Simulation summary

We ran hybrid DFT (HSE06) on SrGeCl6 [Fm-3m] and found that its theoretical band gap is 3.00 eV.

When In3AlSbP2As [Ima2] is calculated with hybrid DFT (HSE06), the theoretical band gap is 0.75 eV.

We ran hybrid DFT (HSE06) on LaNaSeSO8 [P3m1] (with the lattice vectors of LaAgSeSO8) and found that its theoretical band gap is 5.89 eV.

We ran DFT (r2SCAN) on ScHfAu4 [C2/m] (+4.5% [001]/[010] shear strain) and found that its theoretical band gap is 0.00 eV.

In experiments on BaGe2 (orthorhombic, Pnma), the band gap is 1.0 eV. When barium digermanide [P6/mmm] is calculated with hybrid DFT (HSE06), the theoretical band gap is 0.00 eV.

When Ni3FePt4 [P4/mmm] is calculated with DFT (PBEsol), the theoretical band gap is 0.00 eV.

When Mn3FeNi4 [P4/mmm] is calculated with TASK, the theoretical band gap is 0.00 eV.

We ran DFT (PBEsol) on Ga2ScAl3N4P2 [Cm] and found that its theoretical band gap is 0.00 eV.

We ran MGGAC on NbPt2SSe5 [Cm] and found that its theoretical band gap is 0.00 eV.

We ran hybrid DFT (HSE06) on Ta2NbMo3 [R-3m] (with the lattice vectors of Hf2NbMo3) and found that its theoretical band gap is 0.00 eV.

We ran DFT (r2SCAN) on Hg3S2Te [Cm] and found that its theoretical band gap is 0.00 eV.

When Ta3NbO10 [Cm] (biaxially strained by +1.6% in the (001) plane) is calculated with GW (G₀W₀@r2SCAN), the theoretical band gap is 3.08 eV.